DFT results

Compound; Space group; Case; Functional; Change in volume [%]
ClNPb2; R-3m; at 1 GPa; PBE; -1.805
AuBiBr6Cs2; P4/mmm; at 2 GPa; PBEsol; -6.386
GeMgO3; I4/mcm; at 5 GPa; PBE; -2.582
Si5C3; R3m; at 1 GPa; PBE+D3(BJ); -0.760